Computed values

When Zr in solid solution in rhodium silicide RhSi (space group Pnma) (rich limits set by the pure elements or spontaneous vacancies, ignoring other compounds) is calculated with r2SCAN (remark: this method missed its lab check; may not be converged with the cell's size; this route is in doubt), the equilibrium E_a for Rh-vacancy-assisted diffusion from the ground-state site, Rh-rich is 7.20 eV and the equilibrium activation energy Q for diffusion via Rh vacancies in the Si-rich limit, measured from its lowest-energy site is 3.55 eV.